Computed values

We ran B2GP-PLYP-D3(BJ)//ωB97X-D3(BJ) on electron-impact ion-pair formation from gas-phase MgBr(NH<sub>2</sub>) yielding MgBr⁺ and NH<sub>2</sub>⁻ (remark: not checked against measurements) and found that its reaction threshold energy from thermochemistry at 0 K is 10.46 eV.